Simulation summary

crystal, case, theory, remark, Bader charge on the reacting Si in the TS [e], Bader charge on the reacting H in the TS [e]
amorphous SiO2 with 1.4 free OH per nm², "etch step (*O)2Si(OH)2 + H2O(g) → (*O)Si(OH)3 + *OH (H2O breaking the Si-O back bond; once the site has reacted with 1 H2O), at the Si that starts bonded to O at 1.61, O at 1.62, O at 1.63 and O at 1.63 Å, whose 1.63 Å bond breaks, 1.45 nm² cell", r2SCAN+rVV10, "one patch of a glass that a learned potential made; one site of one small amorphous model; the surface is metastable, as it has a lower form; charges from the smooth valence density", 3.23, 0.69